L10 NiCu | GGA-PBE | resistivity times mean free path, ρλ (along c) 9.319 10⁻¹⁶ Ω m²
hcp Re (P63/mmc), +2.4% biaxial strain in the (0001) plane, other dimensions held | GGA-PBEsol | resistivity times mean free path, ρλ (along c) 4.694 10⁻¹⁶ Ω m² | energy relative to the unstrained cell 45.41 meV/atom | mean in-plane stress, positive in tension 19.33 GPa